First-principles data

Formula, System, Functional, Remark, "Scavenging energy to move this site's O into the electrode (negative if favourable) (on an inner site of the electrode's N, which is pushed towards the interface or into it) [eV]"
an O vacancy in a stack of amorphous Al2O3 between TiN(001) electrodes, "2.2 Å from the electrode's outer plane at interface 1, at a site bonded to 3 Al + 1 Ti, 8.6×10¹³ per cm²", HSE06 hybrid DFT, one site in one model; includes a wider rearrangement of the stack; not checked against measurements, 6.21